r²SCAN predicts that C at the As position paired with a H interstitial in c-boron arsenide (charge -1, C3v symmetry, local vibrational mode: the 6th highest of 7 found about its light atoms, in a phonon gap) (remark: further local modes may be missing) has a share of the mode's kinetic energy (on the defect's C) of 0.70, a share of the mode's kinetic energy (on a B 1.21 Å from the defect's H) of 0.06, a share of the mode's kinetic energy (on a B 1.64 Å from the defect's C, the highest in share of 3 such) of 0.03, a share of the mode's kinetic energy (on a B 1.64 Å from the defect's C, the 2nd highest in share of 3 such) of 0.03, a share of the mode's kinetic energy (on a B 1.64 Å from the defect's C, the 3rd highest in share of 3 such) of 0.03 and an angle of the motion from a ⟨111⟩ direction (for the defect's C) of 1 degrees.
r²SCAN predicts that a H interstitial in zincblende zinc sulphide (charge +1, C3v symmetry, local vibrational mode: the 4th highest of 4 found about its light atoms, mostly of atoms other than the defect's H, in a phonon gap) has a share of the mode's kinetic energy (on an S 1.34 Å from the defect's H) of 0.35, a share of the mode's kinetic energy (on a nearby Zn, the highest in share of 3 such) of 0.07, a share of the mode's kinetic energy (on a nearby Zn, the 2nd highest in share of 3 such) of 0.07 and a share of the mode's kinetic energy (on a nearby Zn, the 3rd highest in share of 3 such) of 0.06.
r²SCAN gives Si at the Ga position paired with Zn at the Ga position in wurtzite gallium(III) nitride (charge 0, C1 symmetry, local vibrational mode: the 6th highest of 8, in a phonon gap) a share of the mode's kinetic energy (on the defect's Si) of 0.42, a share of the mode's kinetic energy (on an N 1.78 Å from the defect's Si) of 0.10, a share of the mode's kinetic energy (on an N 1.74 Å from the defect's Si) of 0.08, a share of the mode's kinetic energy (on an N 1.79 Å from the defect's Si, the higher in share of 2 such) of 0.07, a share of the mode's kinetic energy (on a nearby Ga) of 0.06 and a share of the mode's kinetic energy (on an N 1.79 Å from the defect's Si, the lower in share of 2 such) of 0.05.
r²SCAN predicts that a vacant Y site paired with a H interstitial in cubic yttria (space group Ia$\bar{3}$) (charge -2, C1 symmetry, local vibrational mode: the 3rd highest of 3 found about its light atoms, a bend or wag of H across its bond to O) has a share of the mode's kinetic energy (on the defect's H) of 0.46, a share of the mode's kinetic energy (on a nearby O, the higher in share of 2 such) of 0.18, a share of the mode's kinetic energy (on an O 0.97 Å from the defect's H) of 0.06, a share of the mode's kinetic energy (on a nearby O, the lower in share of 2 such) of 0.02 and an angle of the motion from a ⟨100⟩ direction (for the defect's H) of 24 degrees.
r²SCAN gives C at the O position paired with N at the O position in hafnia (space group Pca2$_{1}$) (charge +3, at a 3-fold site of O, C1 symmetry, local vibrational mode: the highest of 2, shared by the defect's C and N) (remark: the structure may be metastable in r2SCAN) a share of the mode's kinetic energy (on the defect's C) of 0.56 and a share of the mode's kinetic energy (on the defect's N) of 0.43.
r²SCAN gives W at the Hf position paired with interstitial O in ordered Hf$_{0.5}$Zr$_{0.5}$O$_{2}$ (space group Pc) (polar orthorhombic phase, Hf and Zr in alternate (001) planes, charge +2, at a 3-fold site of O, C1 symmetry, local vibrational mode: the only one, mainly a stretch of O-O) a share of the mode's kinetic energy (on an O 1.44 Å from the defect's O) of 0.56 and a share of the mode's kinetic energy (on the defect's O) of 0.41.
r²SCAN gives Mg on Si's site next to Si on C's site in 4H-SiC (space group P63mc) (4H polytype, charge -1, C3v symmetry, local vibrational mode: the 3rd highest of 4, 2-fold degenerate, in a phonon gap) a share of the mode's kinetic energy (on a Si 2.62 Å from the defect's Mg, the lower in share of 2 such) of 0.04 and a share of the mode's kinetic energy (on a Si 2.63 Å from the defect's Mg) of 0.03.
r²SCAN predicts that Be at the In position paired with S at the P position in ZB indium(III) phosphide (charge 0, C3v symmetry, local vibrational mode: the 3rd highest of 6, mostly of atoms other than the defect's Be, 2-fold degenerate, in a phonon gap) has a share of the mode's kinetic energy (on an S 2.41 Å from the defect's Be) of 0.26, a share of the mode's kinetic energy (on a P 2.25 Å from the defect's Be, the highest in share of 3 such) of 0.17, a share of the mode's kinetic energy (on a P 2.25 Å from the defect's Be, the 2nd highest in share of 3 such) of 0.16, a share of the mode's kinetic energy (on a P 2.25 Å from the defect's Be, the 3rd highest in share of 3 such) of 0.15 and a share of the mode's kinetic energy (on the defect's Be) of 0.07.
r²SCAN predicts that N at the As position paired with O at the As position in zincblende gallium(III) arsenide (charge +1, Cs symmetry, local vibrational mode: the highest of 6, mainly a stretch of Ga-N) has a share of the mode's kinetic energy (on the defect's N) of 0.92, a share of the mode's kinetic energy (on a Ga 1.97 Å from the defect's N) of 0.07 and an angle of the motion from a ⟨111⟩ direction (for the defect's N) of 19 degrees.
r²SCAN gives P at the O position in wurtzite zinc(II) oxide (charge 0, Cs symmetry, local vibrational mode: the highest of 3, in a phonon gap) (remark: may depend on the cell's size and k-points) a share of the mode's kinetic energy (on the defect's P) of 0.66, a share of the mode's kinetic energy (on a Zn 2.25 Å from the defect's P, the highest in share of 3 such) of 0.10, a share of the mode's kinetic energy (on a Zn 2.25 Å from the defect's P, the 2nd highest in share of 3 such) of 0.07, a share of the mode's kinetic energy (on a Zn 2.25 Å from the defect's P, the 3rd highest in share of 3 such) of 0.05, a share of the mode's kinetic energy (on a Zn 2.26 Å from the defect's P) of 0.02 and an angle of the motion from the c axis (for the defect's P) of 69 degrees.
r²SCAN gives Al on In's site next to N on O's site in bixbyite In2O3 (space group Ia-3) (charge 0, C1 symmetry, local vibrational mode: the 3rd highest of 3, in a phonon gap) a share of the mode's kinetic energy (on the defect's Al) of 0.25, a share of the mode's kinetic energy (on an O 2.01 Å from the defect's Al) of 0.16, a share of the mode's kinetic energy (on the defect's N) of 0.03, a share of the mode's kinetic energy (on an O 1.95 Å from the defect's Al) of 0.03, a share of the mode's kinetic energy (on an O 1.97 Å from the defect's Al) of 0.02 and a share of the mode's kinetic energy (on an In 2.16 Å from the defect's N) of 0.02.
r²SCAN gives C at the As position paired with Te at the As position in zincblende aluminum arsenide (charge 0, Cs symmetry, local vibrational mode: the highest of 13 found about its light atoms, mainly a stretch of Al-C) (remark: further local modes may be missing) a share of the mode's kinetic energy (on the defect's C) of 0.82, a share of the mode's kinetic energy (on an Al 2.00 Å from the defect's C) of 0.13, a share of the mode's kinetic energy (on an Al 2.03 Å from the defect's C, the higher in share of 2 such) of 0.02, a share of the mode's kinetic energy (on an Al 2.03 Å from the defect's C, the lower in share of 2 such) of 0.02 and an angle of the motion from a ⟨111⟩ direction (for the defect's C) of 20 degrees.
r²SCAN gives Al on Ge's site next to N on Ge's site in diamond-cubic Ge (space group Fd-3m) (at the measured lattice, charge -2, Cs symmetry, local vibrational mode: the highest of 5, shared by the defect's N and Al) (remark: the cell may be too small) a share of the mode's kinetic energy (on the defect's N) of 0.79, a share of the mode's kinetic energy (on the defect's Al) of 0.19 and an angle of the motion from a ⟨111⟩ direction (for the defect's N) of 22 degrees.
r²SCAN gives N at the O position in A-lanthana (charge +4, at a 4-fold site of O, C1 but nearly Cs symmetry, local vibrational mode: the 2nd highest of 3, an asymmetric O-N-O stretch) a share of the mode's kinetic energy (on the defect's N) of 0.62, a share of the mode's kinetic energy (on an O 1.37 Å from the defect's N) of 0.22, a share of the mode's kinetic energy (on an O 1.36 Å from the defect's N) of 0.14 and an angle of the motion from the c axis (for the defect's N) of 82 degrees.
r²SCAN predicts that N at the P position paired with a vacant Ga site in zincblende gallium(III) phosphide (space group F$\bar{4}$3m) (charge -1, C3v symmetry, local vibrational mode: the 2nd highest of 2, in a phonon gap) (remark: the cell may be too small) has a share of the mode's kinetic energy (on the defect's N) of 0.52, a share of the mode's kinetic energy (on a Ga 1.93 Å from the defect's N, the highest in share of 3 such) of 0.07, a share of the mode's kinetic energy (on a Ga 1.93 Å from the defect's N, the 2nd highest in share of 3 such) of 0.07, a share of the mode's kinetic energy (on a Ga 1.93 Å from the defect's N, the 3rd highest in share of 3 such) of 0.07 and an angle of the motion from a ⟨111⟩ direction (for the defect's N) of 0 degrees.
r²SCAN gives Mo at the W position paired with a H interstitial in 2H-tungsten disulphide (space group P6$_{3}$/mmc) (2H polytype, at the measured lattice, charge +1, Cs symmetry, local vibrational mode: the 4th highest of 5, mostly of atoms other than the defect's H, in a phonon gap) a share of the mode's kinetic energy (on a nearby Mo) of 0.21, a share of the mode's kinetic energy (on a W 1.85 Å from the defect's H, the highest in share of 3 such) of 0.17, a share of the mode's kinetic energy (on a W 1.85 Å from the defect's H, the 2nd highest in share of 3 such) of 0.13, a share of the mode's kinetic energy (on a W 1.85 Å from the defect's H, the 3rd highest in share of 3 such) of 0.11 and a share of the mode's kinetic energy (on a nearby W) of 0.04.
r²SCAN gives Ga at the Al position paired with a H interstitial in theta-aluminum oxide (space group C2/m) (charge +1, C1 symmetry, local vibrational mode: the highest of 3, mainly a stretch of O-H) a share of the mode's kinetic energy (on the defect's H) of 0.89 and a share of the mode's kinetic energy (on an O 1.09 Å from the defect's H) of 0.08.
r²SCAN gives B at the Mg position paired with Li at the Mg position in magnesia (space group Fm$\bar{3}$m) (charge 0, Cs symmetry, local vibrational mode: the highest of 4) a share of the mode's kinetic energy (on the defect's B) of 0.75, a share of the mode's kinetic energy (on an O 1.40 Å from the defect's B, the higher in share of 2 such) of 0.11, a share of the mode's kinetic energy (on an O 1.40 Å from the defect's B, the lower in share of 2 such) of 0.11 and an angle of the motion from a ⟨110⟩ direction (for the defect's B) of 0 degrees.
r²SCAN gives Mg at the B position paired with a H interstitial in c-boron nitride (charge -2, Cs symmetry, local vibrational mode: the 3rd highest of 3, a bend or wag of H across its bond to B) a share of the mode's kinetic energy (on the defect's H) of 0.92 and an angle of the motion from a ⟨110⟩ direction (for the defect's H) of 0 degrees.
r²SCAN gives La on Zr's site next to interstitial H in ZrSiO4 (space group I41/amd) (charge 0, C1 symmetry, local vibrational mode: the 4th highest of 4, a bend or wag of H across its bond to O, in a phonon gap) a share of the mode's kinetic energy (on the defect's H) of 0.70, a share of the mode's kinetic energy (on an O 0.99 Å from the defect's H) of 0.11, a share of the mode's kinetic energy (on a nearby Si) of 0.04 and an angle of the motion from the c axis (for the defect's H) of 27 degrees.
r²SCAN gives C at the Si position paired with a H interstitial in zincblende Si$_{0.5}$Ge$_{0.5}$ (space group F$\bar{4}$3m) (an ordered alloy, charge 0, C3v symmetry, local vibrational mode: the highest of 4, mainly a stretch of C-H) a share of the mode's kinetic energy (on the defect's H) of 0.92, a share of the mode's kinetic energy (on the defect's C) of 0.08 and an angle of the motion from a ⟨111⟩ direction (for the defect's H) of 0 degrees.